Calculated properties

monoclinic In4AlSb5 (space group No. 8)
functional: SevenNet-l3i5 (machine-learned potential)
ΘD (elastic): 162.6 K

monoclinic TiTa2VO8 (space group No. 10)
functional: PET-OMat-S (machine-learned potential)
ΘD (elastic): 501.0 K

hexagonal Hf3Ta2WN6 (space group No. 174)
functional: SevenNet-0 (machine-learned potential)
ΘD (elastic): 314.0 K

orthorhombic NaGaF4 (space group No. 63)
functional: PET-MAD-S 1.6 (machine-learned potential)
ΘD (elastic): 445.5 K

cubic Sn3PbF8 (space group No. 221)
functional: PET-MAD-S 1.6 (machine-learned potential)
ΘD (elastic): 251.6 K

CdHg3Zn4Se8 (space group R3m)
functional: Stillinger-Weber (force field)
ΘD (elastic): 217.8 K

NbW2ZrSi4 (space group Pm)
functional: PET-OMat-S (machine-learned potential)
ΘD (elastic): 426.8 K

CdAlGaSe4 (space group I-4)
functional: PET-OMAD-S+D3(BJ) (machine-learned potential)
ΘD (elastic): 233.6 K

In3GaN4 (space group P-43m)
functional: PBE
remark: doubtful
ΘD (elastic): 401.7 K

L12 Ni3Pd
functional: PBEsol
ΘD (elastic): 452.2 K

monoclinic In2Al2As3Sb (space group No. 6)
functional: PBEsol
remark: doubtful
ΘD (elastic): 265.9 K

monoclinic Zr3Si3N8 (space group No. 6)
functional: MACE-MPA-0 (machine-learned potential)
ΘD (elastic): 374.9 K

Cd2ZnCuGe2O8 (space group Pm)
functional: MACE-MPA-0 (machine-learned potential)
ΘD (elastic): 350.8 K

cubic Zn3CdS4 (space group No. 215)
functional: PET-OMAD-S+D3(BJ) (machine-learned potential)
ΘD (elastic): 304.4 K

tetragonal In4Sb2AsP (space group No. 111)
functional: PBE+D3(BJ)
remark: doubtful
ΘD (elastic): 194.5 K

In3Al2GaP3As3 (space group Cm)
functional: PET-OMAD-S (machine-learned potential)
ΘD (elastic): 307.7 K

tetragonal GaAl4P5 (space group No. 82)
functional: SevenNet-l3i5+D3(BJ) (machine-learned potential)
ΘD (elastic): 476.3 K

monoclinic W2NbC3 (space group No. 8)
functional: SevenNet-l3i5 (machine-learned potential)
ΘD (elastic): 545.6 K

tetragonal YSiGeTaO8 (space group No. 119)
functional: MACE-MPA-0 (machine-learned potential)
ΘD (elastic): 507.4 K

monoclinic Na3LiNb4O12 (space group No. 5)
functional: MACE-MPA-0+D3(BJ) (machine-learned potential)
ΘD (elastic): 350.0 K

Sn3MoO8 (space group Immm)
functional: PET-OMat-S (machine-learned potential)
ΘD (elastic): 476.4 K

tetragonal BaEuO2 (space group No. 123)
functional: MACE-MPA-0 (machine-learned potential)
ΘD (elastic): 316.8 K

monoclinic CsSrI2Cl (space group No. 6)
functional: PET-OMat-S+D3(BJ) (machine-learned potential)
ΘD (elastic): 114.8 K

tetragonal BaSrTiSnO6 (space group No. 82)
functional: SevenNet-l3i5 (machine-learned potential)
ΘD (elastic): 510.4 K

orthorhombic InAl2As2Sb (space group No. 44)
functional: PET-OMat-S+D3(BJ) (machine-learned potential)
ΘD (elastic): 275.3 K

ScAlO3 (space group R3c)
functional: PBE
ΘD (elastic): 763.8 K

cubic Cs2NbSbO6 (space group No. 225)
functional: MACE-MPA-0 (machine-learned potential)
ΘD (elastic): 509.9 K

monoclinic HfSc3Ga2Al2 (space group No. 12)
functional: MACE-MPA-0 (machine-learned potential)
ΘD (elastic): 383.1 K

triclinic Mo3WO12 (space group No. 1)
functional: PET-OMat-S (machine-learned potential)
ΘD (elastic): 349.9 K

trigonal SnC2Si9 (space group No. 143)
functional: MACE-MPA-0 (machine-learned potential)
ΘD (elastic): 426.5 K

tetragonal Al4PAs3 (space group No. 121)
functional: PBEsol
ΘD (elastic): 409.1 K

monoclinic Zr4CN3 (space group No. 12)
functional: PBEsol
ΘD (elastic): 697.1 K